## Ti2PdSi2 (space group C2/m, no. 12), neutral missing Ti atom (site 1 of 2), 30-atom supercell, referenced to the pure elements
r2SCAN results
formation enthalpy: 2.69 eV

## K3Nb2BiO9 (space group P-3m1, no. 164), neutral missing K atom (site 1 of 2), 30-atom supercell, referenced to the pure elements
HSE06 results
remark: doubtful: it includes the strain energy of another functional's geometry
formation enthalpy: 5.44 eV

## Nb4Pt5Ge5 (space group C2, no. 5), neutral missing Pt atom (8-fold site), 28-atom supercell, referenced to the pure elements
HSE06 results
formation enthalpy: 3.71 eV

## CsLiCd3O4 (space group Cm, no. 8), neutral missing O atom (site 3 of 4), 27-atom supercell, referenced to the pure elements
MACE-MPA-0 (machine-learned potential) results
formation enthalpy: 3.24 eV

## Ru2RhNi2Al5 (space group P4mm, no. 99), neutral missing Ru atom (8-fold site), 40-atom supercell, referenced to the pure elements
rev-vdW-DF2 results
remark: doubtful: it includes the strain energy of another functional's geometry
formation enthalpy: 1.23 eV

## Hf3Ta4C7 (space group C2/m, no. 12), neutral missing Ta atom (site 2 of 2), 42-atom supercell, referenced to the pure elements
AM05 results
remark: doubtful: it includes the strain energy of another functional's geometry
formation enthalpy: 5.13 eV

## Cd5ZnSTe5 (space group P3m1), neutral Cd vacancy (site 3 of 5), 36-atom cell, from the pure elements
PET-OMat-S (machine-learned potential) results
formation enthalpy: 2.32 eV

## BaMg8Al4 (space group I4/mmm, no. 139), neutral native Ba interstitial, 52-atom supercell, referenced to the pure elements
HSE06 results
remark: doubtful: it includes the strain energy of another functional's geometry
formation enthalpy: 3.00 eV

## LaGe3 (space group R-3m), neutral La vacancy (site 2 of 2), 48-atom cell, Ge-rich
PET-MAD-S 1.6 (machine-learned potential) results
formation enthalpy: 1.30 eV

## SrCa2CuF8 (space group P-1, no. 2), neutral native Cu interstitial, 36-atom supercell, referenced to the pure elements
PBEsol results
formation enthalpy: 1.11 eV

## CrPtPd6 (space group P4/mmm, no. 123), neutral missing Pd atom (site 2 of 2), 32-atom supercell, referenced to the pure elements
PBEsol results
formation enthalpy: 1.50 eV

## Ba2Ag3ZnAl4 (space group P-4m2, no. 115), neutral missing Al atom (site 1 of 3), 30-atom supercell, referenced to the pure elements
BEEF-vdW results
remark: doubtful: it includes the strain energy of another functional's geometry
formation enthalpy: 0.56 eV

## PtPdTe3Se, neutral Se vacancy in a sheet, 24-atom cell, from the pure elements
vdW-DF-C09 results
remark: doubtful
formation enthalpy: 0.88 eV

## K2TiWN4 (space group I-4, no. 82), neutral Cu in an interstitial position, 40-atom supercell, referenced to the pure elements
vdW-DF2 results
remark: doubtful: it includes the strain energy of another functional's geometry
formation enthalpy: 3.05 eV

## AgCuIn2Bi2 (space group F222, no. 22), neutral missing Ag atom, 36-atom supercell, referenced to the pure elements
PBEsol results
formation enthalpy: 0.15 eV

## Zr2V3W (space group R-3m, no. 166), neutral vanadium-on-W antisite, 24-atom supercell, referenced to the pure elements
r²SCAN+SOC results
formation enthalpy: 0.55 eV